DFT results

PtNiZn3 (C2/c); HSE06 hybrid DFT; near-Fermi-level density of states (DOS, window half-width ≈ 0.2 eV) 0.232 states/eV per atom
Rh4Cu intermetallic (I4/m), (110) slab, t_film = 4.2 Å; r2SCAN meta-GGA; near-Fermi-level density of states (DOS, window half-width ≈ 0.2 eV) 2.160 states/eV per atom
ZrPd2In (Fm-3m), (110) surface, 6.9 Å film; DFT-LDA (remark: doubtful: the k-mesh, or the interpolation on it, may be too coarse); near-Fermi-level density of states (DOS, window half-width ≈ 0.2 eV) 0.577 states/eV per atom
CoPd, (10-10) film, about 9 Å thick ({211} on the underlying cubic axes), with Cu for the outermost Pd; HSE06 hybrid DFT; near-Fermi-level density of states (DOS, window half-width ≈ 0.2 eV) 0.307 states/eV per atom; DOS spin polarization near E_F -27.57 %; maximum local spin moment 2.264 Bohr magnetons
Rh3Ga intermetallic (Pm-3m), (111) slab, t_film = 10.9 Å; OFR2; near-Fermi-level density of states (DOS, window half-width ≈ 0.2 eV) 1.325 states/eV per atom
V3S4 (trivanadium tetrasulfide) (C2/m); DFT (PBEsol) (remark: not the ground state); near-Fermi-level density of states (DOS, window half-width ≈ 0.2 eV) 0.541 states/eV per atom; DOS spin polarization near E_F 6.26 %; maximum local spin moment 1.389 Bohr magnetons
zirconium gallium silicide (Zr4GaSi) (P4/mcc), (101) slab, t_film = 4.1 Å; r2SCAN+SOC; near-Fermi-level density of states (DOS, window half-width ≈ 0.2 eV) 1.330 states/eV per atom
hcp aluminium (P6_3/mmc), (10-11) slab, t_film = 6.5 Å; HSEsol; near-Fermi-level density of states (DOS, window half-width ≈ 0.2 eV) 0.341 states/eV per atom